Relaxed structures from a DFT study of C on Al's site at the threading edge (a-type) dislocation in AlN (P63mc)

They can include metastable forms and reference structures, such as a clean host or a free molecule. Learned potentials proposed many of the starting structures, and made any amorphous part.

The defect in the perfect supercell (Al335CN336, charge +1), relaxed in r2SCAN:
672
Lattice="17.088 -18.8346 0 20.1949 18.8346 0 0 0 9.9566" pbc="T T T"
C 17.088 -17.04 0.007
Al 15.527 -14.413 0.002
Al 18.649 -14.413 0.002
Al 1.495 -0.869 0.002
Al 35.789 -0.869 0.002
Al 3.055 1.832 0.001
Al 34.228 1.833 0.001
N 17.088 -17.041 1.579
N 15.531 -14.361 1.881
N 18.645 -14.361 1.88
N 21.743 -14.353 1.887
N 10.879 -11.661 1.884
N 13.989 -11.671 1.883
N 17.088 -11.672 1.888
N 20.187 -11.671 1.883
N 23.298 -11.662 1.884
N 9.323 -8.969 1.883
N 12.432 -8.975 1.883
N 15.536 -8.977 1.884
N 18.639 -8.977 1.884
N 21.743 -8.976 1.883
N 24.853 -8.97 1.883
N 7.766 -6.275 1.883
N 10.875 -6.28 1.883
N 13.982 -6.282 1.883
N 17.088 -6.283 1.883
N 20.193 -6.283 1.883
N 23.3 -6.282 1.882
N 26.409 -6.277 1.882
N 29.518 -6.274 1.883
N 6.209 -3.581 1.885
N 9.318 -3.587 1.883
N 12.426 -3.589 1.883
N 15.534 -3.59 1.882
N 18.641 -3.59 1.882
N 21.748 -3.59 1.882
N 24.857 -3.588 1.882
N 27.966 -3.585 1.883
N 31.075 -3.58 1.884
N 1.542 -0.893 1.881
N 4.649 -0.89 1.888
N 7.76 -0.895 1.885
N 10.87 -0.897 1.883
N 13.978 -0.898 1.882
N 17.087 -0.898 1.881
N 20.196 -0.898 1.881
N 23.304 -0.898 1.882
N 26.414 -0.896 1.883
N 29.524 -0.894 1.884
N 32.634 -0.889 1.888
N 35.742 -0.893 1.881
N 3.098 1.803 1.88
N 6.199 1.793 1.883
N 9.312 1.793 1.883
N 12.423 1.793 1.882
N 15.532 1.794 1.881
N 18.642 1.794 1.881
N 21.751 1.794 1.881
N 24.861 1.794 1.882
N 27.972 1.794 1.883
N 31.084 1.794 1.883
N 34.185 1.804 1.881
N 7.762 4.483 1.884
N 10.871 4.484 1.883
N 13.979 4.485 1.882
N 17.088 4.486 1.881
N 20.196 4.485 1.881
N 23.305 4.485 1.882
N 26.413 4.485 1.883
N 29.521 4.484 1.884
N 32.629 4.482 1.888
N 9.318 7.175 1.883
N 12.427 7.177 1.882
N 15.534 7.178 1.882
N 18.642 7.178 1.882
N 21.75 7.178 1.882
N 24.857 7.177 1.882
N 27.965 7.176 1.883
N 10.874 9.868 1.882
N 13.982 9.871 1.882
N 17.089 9.871 1.883
N 20.196 9.871 1.883
N 23.302 9.871 1.883
N 26.409 9.87 1.883
N 15.538 12.566 1.883
N 18.643 12.564 1.884
N 21.748 12.564 1.884
N 24.853 12.565 1.883
N 17.095 15.262 1.883
N 20.195 15.255 1.887
N 23.296 15.261 1.883
Al 17.088 -15.249 2.403
Al 1.552 0.899 2.405
Al 35.73 0.899 2.404
Al 13.975 -15.242 2.489
Al 20.201 -15.242 2.489
Al 12.428 -12.555 2.475
Al 15.536 -12.56 2.478
Al 18.641 -12.561 2.478
Al 21.749 -12.555 2.475
Al 10.875 -9.865 2.473
Al 13.983 -9.87 2.473
Al 17.088 -9.87 2.474
Al 20.193 -9.871 2.473
Al 23.301 -9.866 2.472
Al 26.409 -9.864 2.471
Al 9.32 -7.174 2.472
Al 12.429 -7.178 2.472
Al 15.535 -7.178 2.472
Al 18.641 -7.178 2.472
Al 21.747 -7.178 2.471
Al 24.855 -7.175 2.471
Al 27.964 -7.173 2.471
Al 4.657 -4.479 2.473
Al 7.765 -4.482 2.473
Al 10.874 -4.485 2.472
Al 13.981 -4.486 2.471
Al 17.088 -4.486 2.471
Al 20.195 -4.486 2.471
Al 23.302 -4.486 2.471
Al 26.41 -4.483 2.471
Al 29.518 -4.481 2.472
Al 3.104 -1.79 2.478
Al 6.211 -1.791 2.475
Al 9.318 -1.793 2.473
Al 12.426 -1.794 2.471
Al 15.534 -1.794 2.47
Al 18.642 -1.795 2.47
Al 21.749 -1.794 2.47
Al 24.857 -1.794 2.471
Al 27.965 -1.792 2.472
Al 31.073 -1.791 2.475
Al 34.179 -1.789 2.478
Al 4.656 0.899 2.478
Al 7.762 0.898 2.473
Al 10.871 0.897 2.471
Al 13.979 0.897 2.471
Al 17.088 0.897 2.47
Al 20.196 0.897 2.47
Al 23.304 0.897 2.471
Al 26.413 0.897 2.471
Al 29.522 0.899 2.473
Al 32.627 0.9 2.478
Al 6.215 3.588 2.475
Al 9.32 3.588 2.472
Al 12.427 3.588 2.471
Al 15.534 3.588 2.47
Al 18.642 3.588 2.47
Al 21.749 3.588 2.47
Al 24.857 3.588 2.471
Al 27.964 3.588 2.473
Al 31.069 3.588 2.475
Al 7.767 6.279 2.473
Al 10.874 6.279 2.471
Al 13.981 6.279 2.471
Al 17.088 6.279 2.471
Al 20.195 6.279 2.471
Al 23.303 6.279 2.471
Al 26.409 6.279 2.472
Al 29.516 6.28 2.473
Al 12.429 8.971 2.471
Al 15.535 8.971 2.471
Al 18.642 8.97 2.471
Al 21.749 8.97 2.471
Al 24.856 8.971 2.472
Al 27.962 8.971 2.472
Al 13.983 11.664 2.471
Al 17.088 11.662 2.473
Al 20.195 11.661 2.473
Al 23.302 11.662 2.473
Al 26.407 11.663 2.472
Al 15.538 14.356 2.473
Al 18.641 14.351 2.475
Al 21.749 14.351 2.476
Al 20.195 17.035 2.488
N 17.088 -15.273 4.309
N 1.531 0.911 4.31
N 35.753 0.911 4.309
N 20.189 -15.25 4.384
N 13.987 -15.25 4.385
N 12.432 -12.559 4.375
N 15.539 -12.573 4.379
N 18.637 -12.573 4.378
N 21.744 -12.56 4.375
N 10.876 -9.867 4.373
N 13.984 -9.876 4.374
N 17.088 -9.876 4.374
N 20.191 -9.876 4.374
N 23.3 -9.868 4.373
N 26.408 -9.865 4.372
N 9.319 -7.174 4.372
N 12.428 -7.18 4.373
N 15.535 -7.181 4.373
N 18.64 -7.182 4.372
N 21.747 -7.181 4.372
N 24.856 -7.176 4.372
N 27.965 -7.172 4.372
N 4.653 -4.475 4.374
N 7.763 -4.481 4.373
N 10.872 -4.485 4.372
N 13.98 -4.487 4.372
N 17.087 -4.488 4.372
N 20.195 -4.488 4.371
N 23.303 -4.486 4.371
N 26.412 -4.483 4.372
N 29.521 -4.479 4.373
N 3.094 -1.78 4.379
N 6.205 -1.788 4.374
N 9.315 -1.792 4.373
N 12.424 -1.794 4.372
N 15.533 -1.796 4.371
N 18.641 -1.796 4.371
N 21.75 -1.795 4.371
N 24.859 -1.794 4.371
N 27.969 -1.791 4.373
N 31.079 -1.787 4.374
N 34.189 -1.78 4.379
N 4.643 0.902 4.378
N 7.756 0.899 4.374
N 10.868 0.898 4.372
N 13.978 0.897 4.371
N 17.087 0.896 4.37
N 20.196 0.896 4.37
N 23.305 0.897 4.371
N 26.416 0.898 4.372
N 29.528 0.9 4.374
N 32.64 0.903 4.378
N 6.208 3.586 4.375
N 9.317 3.587 4.373
N 12.425 3.588 4.371
N 15.533 3.588 4.371
N 18.642 3.588 4.37
N 21.75 3.588 4.371
N 24.859 3.588 4.371
N 27.967 3.588 4.373
N 31.075 3.587 4.375
N 7.764 6.277 4.373
N 10.873 6.279 4.372
N 13.981 6.28 4.371
N 17.088 6.28 4.371
N 20.196 6.28 4.371
N 23.303 6.28 4.371
N 26.411 6.279 4.372
N 29.519 6.278 4.373
N 12.429 8.972 4.371
N 15.535 8.972 4.371
N 18.642 8.972 4.372
N 21.749 8.972 4.372
N 24.856 8.972 4.372
N 27.963 8.971 4.372
N 13.985 11.666 4.372
N 17.09 11.665 4.373
N 20.196 11.665 4.373
N 23.301 11.665 4.373
N 26.406 11.665 4.373
N 15.543 14.36 4.374
N 18.643 14.358 4.375
N 21.748 14.357 4.375
N 20.195 17.049 4.384
Al 17.088 -17.04 4.932
Al 15.547 -14.363 4.958
Al 18.629 -14.363 4.958
Al 21.75 -14.349 4.965
Al 10.874 -11.659 4.963
Al 13.984 -11.665 4.967
Al 17.088 -11.663 4.965
Al 20.192 -11.665 4.966
Al 23.302 -11.659 4.962
Al 9.321 -8.968 4.962
Al 12.43 -8.972 4.963
Al 15.535 -8.972 4.963
Al 18.641 -8.972 4.963
Al 21.746 -8.972 4.962
Al 24.855 -8.968 4.961
Al 7.766 -6.276 4.962
Al 10.875 -6.279 4.961
Al 13.981 -6.28 4.961
Al 17.088 -6.28 4.961
Al 20.194 -6.28 4.961
Al 23.301 -6.28 4.961
Al 26.409 -6.277 4.961
Al 29.517 -6.275 4.961
Al 6.212 -3.584 4.963
Al 9.32 -3.587 4.962
Al 12.427 -3.588 4.961
Al 15.534 -3.589 4.96
Al 18.641 -3.589 4.96
Al 21.749 -3.589 4.96
Al 24.856 -3.588 4.96
Al 27.964 -3.586 4.961
Al 31.072 -3.584 4.963
Al 1.548 -0.879 4.957
Al 4.657 -0.894 4.965
Al 7.765 -0.895 4.963
Al 10.872 -0.897 4.961
Al 13.98 -0.897 4.96
Al 17.088 -0.897 4.96
Al 20.195 -0.897 4.96
Al 23.303 -0.897 4.96
Al 26.411 -0.896 4.961
Al 29.519 -0.895 4.963
Al 32.626 -0.894 4.965
Al 35.736 -0.878 4.958
Al 3.089 1.791 4.957
Al 6.207 1.795 4.966
Al 9.317 1.794 4.962
Al 12.425 1.794 4.96
Al 15.534 1.794 4.96
Al 18.642 1.794 4.959
Al 21.75 1.794 4.96
Al 24.858 1.794 4.96
Al 27.967 1.794 4.962
Al 31.076 1.796 4.966
Al 34.194 1.791 4.958
Al 7.767 4.485 4.962
Al 10.874 4.485 4.961
Al 13.981 4.485 4.96
Al 17.088 4.485 4.96
Al 20.195 4.485 4.96
Al 23.303 4.485 4.96
Al 26.41 4.485 4.961
Al 29.516 4.486 4.963
Al 32.621 4.486 4.966
Al 9.321 7.176 4.961
Al 12.428 7.177 4.96
Al 15.535 7.176 4.96
Al 18.642 7.176 4.96
Al 21.749 7.176 4.96
Al 24.856 7.176 4.961
Al 27.962 7.177 4.961
Al 10.875 9.868 4.96
Al 13.982 9.869 4.961
Al 17.089 9.868 4.961
Al 20.195 9.867 4.961
Al 23.302 9.867 4.961
Al 26.408 9.869 4.961
Al 15.537 12.562 4.962
Al 18.642 12.558 4.962
Al 21.749 12.558 4.963
Al 24.854 12.561 4.962
Al 20.195 15.247 4.965
Al 17.092 15.254 4.966
Al 23.298 15.254 4.967
N 17.088 -17.04 6.808
N 15.563 -14.378 6.877
N 18.613 -14.378 6.877
N 21.739 -14.355 6.863
N 10.88 -11.663 6.863
N 13.993 -11.676 6.868
N 17.088 -11.671 6.864
N 20.183 -11.676 6.868
N 23.296 -11.664 6.863
N 9.323 -8.969 6.862
N 12.433 -8.977 6.863
N 15.537 -8.977 6.863
N 18.639 -8.977 6.863
N 21.742 -8.977 6.863
N 24.853 -8.971 6.861
N 7.766 -6.275 6.862
N 10.875 -6.281 6.862
N 13.982 -6.283 6.862
N 17.088 -6.283 6.862
N 20.193 -6.283 6.861
N 23.3 -6.282 6.861
N 26.409 -6.278 6.861
N 29.519 -6.273 6.861
N 6.209 -3.581 6.864
N 9.318 -3.587 6.862
N 12.426 -3.589 6.861
N 15.534 -3.59 6.861
N 18.641 -3.59 6.86
N 21.748 -3.59 6.86
N 24.857 -3.588 6.861
N 27.966 -3.585 6.862
N 31.076 -3.58 6.863
N 1.543 -0.857 6.877
N 4.651 -0.89 6.864
N 7.759 -0.895 6.863
N 10.869 -0.897 6.861
N 13.978 -0.898 6.86
N 17.087 -0.898 6.86
N 20.196 -0.898 6.86
N 23.304 -0.898 6.86
N 26.414 -0.896 6.861
N 29.525 -0.894 6.863
N 32.633 -0.89 6.864
N 35.741 -0.857 6.877
N 3.068 1.785 6.877
N 6.193 1.792 6.868
N 9.31 1.793 6.863
N 12.422 1.793 6.861
N 15.532 1.794 6.86
N 18.642 1.794 6.86
N 21.751 1.794 6.86
N 24.861 1.794 6.861
N 27.974 1.794 6.863
N 31.09 1.793 6.868
N 34.215 1.785 6.877
N 7.76 4.482 6.863
N 10.87 4.484 6.861
N 13.979 4.485 6.86
N 17.088 4.486 6.86
N 20.196 4.486 6.86
N 23.305 4.485 6.86
N 26.414 4.485 6.861
N 29.523 4.484 6.863
N 32.633 4.48 6.864
N 9.318 7.175 6.861
N 12.427 7.177 6.861
N 15.534 7.178 6.86
N 18.642 7.178 6.86
N 21.75 7.178 6.86
N 24.858 7.178 6.861
N 27.966 7.176 6.862
N 10.874 9.868 6.861
N 13.983 9.872 6.861
N 17.089 9.872 6.861
N 20.196 9.871 6.861
N 23.302 9.871 6.861
N 26.409 9.871 6.862
N 15.539 12.568 6.863
N 18.643 12.566 6.863
N 21.748 12.566 6.863
N 24.852 12.567 6.863
N 17.097 15.267 6.868
N 20.196 15.26 6.863
N 23.294 15.267 6.869
Al 13.984 -15.247 7.447
Al 20.193 -15.247 7.447
Al 26.409 -9.865 7.45
Al 24.855 -7.175 7.45
Al 27.964 -7.173 7.45
Al 13.981 -4.486 7.45
Al 17.088 -4.486 7.449
Al 20.195 -4.486 7.449
Al 23.302 -4.486 7.449
Al 26.41 -4.483 7.45
Al 12.426 -1.794 7.45
Al 15.534 -1.795 7.449
Al 18.641 -1.795 7.449
Al 21.749 -1.795 7.449
Al 24.857 -1.794 7.449
Al 13.979 0.897 7.449
Al 17.087 0.897 7.449
Al 20.196 0.897 7.449
Al 23.304 0.897 7.449
Al 12.426 3.588 7.449
Al 15.534 3.588 7.449
Al 18.642 3.588 7.449
Al 21.749 3.588 7.449
Al 24.857 3.588 7.45
Al 10.874 6.279 7.45
Al 13.981 6.279 7.449
Al 17.088 6.279 7.449
Al 20.195 6.279 7.449
Al 23.303 6.279 7.449
Al 12.429 8.972 7.45
Al 15.535 8.971 7.45
Al 18.642 8.971 7.45
Al 21.749 8.971 7.45
Al 20.195 17.045 7.446
Al 17.088 -15.307 7.466
Al 12.429 -12.558 7.453
Al 15.544 -12.573 7.452
Al 18.632 -12.573 7.452
Al 21.747 -12.558 7.453
Al 10.875 -9.866 7.451
Al 13.986 -9.874 7.452
Al 17.088 -9.872 7.452
Al 20.191 -9.874 7.452
Al 23.301 -9.867 7.451
Al 9.32 -7.174 7.451
Al 12.429 -7.178 7.451
Al 15.535 -7.179 7.451
Al 18.641 -7.179 7.45
Al 21.746 -7.179 7.45
Al 4.656 -4.475 7.452
Al 7.765 -4.482 7.451
Al 10.874 -4.485 7.45
Al 29.519 -4.481 7.451
Al 3.097 -1.775 7.452
Al 6.208 -1.79 7.453
Al 9.317 -1.793 7.451
Al 27.966 -1.792 7.451
Al 31.076 -1.789 7.452
Al 34.187 -1.775 7.452
Al 1.501 0.928 7.466
Al 4.641 0.898 7.452
Al 7.758 0.898 7.452
Al 10.87 0.897 7.45
Al 26.414 0.897 7.45
Al 29.526 0.898 7.452
Al 32.643 0.898 7.452
Al 35.783 0.928 7.467
Al 6.211 3.588 7.453
Al 9.319 3.588 7.451
Al 27.965 3.588 7.451
Al 31.072 3.589 7.453
Al 7.767 6.279 7.451
Al 26.41 6.279 7.45
Al 29.517 6.279 7.452
Al 24.855 8.971 7.45
Al 27.962 8.971 7.451
Al 13.984 11.665 7.45
Al 17.089 11.663 7.451
Al 20.195 11.662 7.451
Al 23.301 11.663 7.451
Al 26.407 11.664 7.451
Al 15.54 14.36 7.452
Al 18.643 14.354 7.453
Al 21.747 14.354 7.453
N 13.982 -15.246 9.344
N 20.194 -15.246 9.344
N 24.855 -7.176 9.35
N 17.087 -4.49 9.35
N 20.194 -4.49 9.35
N 23.303 -4.488 9.35
N 15.532 -1.796 9.349
N 18.641 -1.796 9.349
N 21.75 -1.795 9.349
N 24.861 -1.794 9.35
N 13.976 0.897 9.349
N 17.087 0.896 9.349
N 20.196 0.896 9.349
N 23.307 0.897 9.349
N 12.424 3.588 9.35
N 15.533 3.588 9.349
N 18.642 3.588 9.349
N 21.75 3.588 9.349
N 24.86 3.588 9.35
N 13.98 6.28 9.349
N 17.088 6.28 9.349
N 20.196 6.28 9.349
N 23.304 6.28 9.35
N 12.429 8.973 9.35
N 15.536 8.973 9.35
N 18.642 8.973 9.35
N 20.195 17.043 9.344
N 17.088 -15.55 9.445
N 12.434 -12.562 9.353
N 15.56 -12.624 9.355
N 18.616 -12.624 9.355
N 21.742 -12.563 9.352
N 10.877 -9.868 9.351
N 13.991 -9.889 9.353
N 17.088 -9.891 9.354
N 20.185 -9.89 9.352
N 23.298 -9.87 9.351
N 26.408 -9.865 9.35
N 9.319 -7.173 9.351
N 12.43 -7.184 9.351
N 15.535 -7.186 9.351
N 18.639 -7.187 9.351
N 21.745 -7.185 9.351
N 27.966 -7.171 9.35
N 4.645 -4.462 9.353
N 7.759 -4.478 9.351
N 10.871 -4.486 9.351
N 13.98 -4.489 9.35
N 26.413 -4.482 9.35
N 29.525 -4.476 9.351
N 6.192 -1.78 9.354
N 9.31 -1.791 9.351
N 12.423 -1.795 9.35
N 27.974 -1.789 9.351
N 31.092 -1.779 9.354
N 3.061 -1.737 9.355
N 34.223 -1.736 9.355
N 4.589 0.909 9.355
N 7.741 0.9 9.353
N 10.863 0.897 9.351
N 26.42 0.898 9.35
N 29.543 0.901 9.352
N 32.695 0.91 9.355
N 1.291 1.05 9.444
N 35.994 1.051 9.444
N 6.204 3.586 9.352
N 9.315 3.587 9.351
N 27.969 3.588 9.351
N 31.079 3.587 9.353
N 7.763 6.276 9.351
N 10.872 6.279 9.35
N 26.412 6.279 9.35
N 29.52 6.277 9.352
N 21.749 8.973 9.35
N 24.856 8.973 9.35
N 27.963 8.972 9.351
N 13.988 11.67 9.351
N 17.09 11.667 9.351
N 20.196 11.667 9.351
N 23.301 11.667 9.351
N 26.404 11.669 9.351
N 15.551 14.373 9.353
N 18.645 14.361 9.352
N 21.746 14.361 9.353
Al 21.752 -14.348 9.944
Al 10.876 -11.659 9.941
Al 13.994 -11.683 9.94
Al 17.088 -11.682 9.947
Al 20.182 -11.683 9.94
Al 23.3 -11.66 9.941
Al 9.322 -8.968 9.94
Al 12.434 -8.977 9.94
Al 15.538 -8.978 9.941
Al 18.638 -8.978 9.941
Al 21.742 -8.978 9.939
Al 24.854 -8.969 9.939
Al 7.766 -6.274 9.94
Al 10.876 -6.28 9.939
Al 13.982 -6.282 9.94
Al 17.088 -6.282 9.94
Al 20.193 -6.282 9.939
Al 23.3 -6.281 9.939
Al 26.41 -6.277 9.939
Al 29.519 -6.273 9.939
Al 6.208 -3.58 9.942
Al 9.318 -3.587 9.94
Al 12.427 -3.589 9.939
Al 15.534 -3.589 9.939
Al 18.641 -3.59 9.938
Al 21.748 -3.589 9.938
Al 24.856 -3.588 9.939
Al 27.966 -3.585 9.94
Al 31.076 -3.579 9.941
Al 4.641 -0.885 9.947
Al 7.758 -0.895 9.942
Al 10.87 -0.897 9.939
Al 13.979 -0.898 9.938
Al 17.087 -0.898 9.938
Al 20.195 -0.898 9.938
Al 23.304 -0.897 9.938
Al 26.413 -0.896 9.939
Al 29.526 -0.894 9.941
Al 32.642 -0.884 9.947
Al 6.187 1.795 9.94
Al 9.31 1.794 9.939
Al 12.423 1.794 9.938
Al 15.533 1.794 9.938
Al 18.642 1.793 9.937
Al 21.75 1.794 9.938
Al 24.86 1.794 9.938
Al 27.974 1.794 9.939
Al 31.097 1.796 9.94
Al 7.766 4.484 9.941
Al 10.873 4.485 9.939
Al 13.98 4.485 9.938
Al 17.088 4.485 9.938
Al 20.196 4.485 9.938
Al 23.303 4.485 9.938
Al 26.411 4.485 9.939
Al 29.518 4.484 9.941
Al 32.62 4.487 9.944
Al 9.32 7.176 9.939
Al 12.428 7.177 9.938
Al 15.535 7.177 9.938
Al 18.642 7.177 9.938
Al 21.749 7.176 9.938
Al 24.856 7.177 9.939
Al 27.963 7.177 9.94
Al 10.875 9.868 9.939
Al 13.983 9.871 9.939
Al 17.088 9.869 9.939
Al 20.195 9.868 9.939
Al 23.302 9.869 9.939
Al 26.408 9.871 9.939
Al 15.54 12.568 9.939
Al 18.641 12.56 9.941
Al 21.749 12.56 9.941
Al 24.851 12.567 9.94
Al 20.195 15.245 9.944
Al 17.103 15.272 9.94
Al 23.288 15.271 9.941
